Computed values

Within DD-PBE0 on HSE06 geometries, the Ti-C pair (Ti_Al–C_N) in AlN (charge -1, spin 1/2, about Cs symmetry, nucleus: N with 3 Al at 1.85 to 1.86 Å and 1 Ti at 2.10 Å, 2.1 Å from the atom with the most spin) is found to have a ¹⁴N Fermi contact hyperfine constant of -3.26 MHz, a ¹⁴N anisotropic hyperfine constant b (A∥ = a + 2b) of 1.43 MHz, a ¹⁴N nuclear quadrupole coupling constant of 0.37 MHz and an integrated spin magnetization in the atom's Voronoi volume of 0.037 electrons.